Simulation summary

## rutile GeO2 (P42/mnm) with a 6.25% Ta fraction on the Ge sublattice (2.2×10²¹ cm⁻³), periodically repeated neutral dopants, lattice constants fixed at the undoped r2SCAN values, no SOC
LAK on r²SCAN geometries results
remark: not checked against measurements
Ta d-band center (majority spin, in the conduction band) relative to the valence band maximum: 5.18 eV
minimum energy of the spin-majority Ta d level in the CB, measured from the valence band maximum: 4.76 eV
majority-spin Ta d CB resonance, upper edge above E_v: 5.45 eV
occupation of the Ta d level in the conduction band in the majority-spin channel: 0.0 %
Ta contribution to the Ta d level in the conduction band, majority-spin channel: 66 %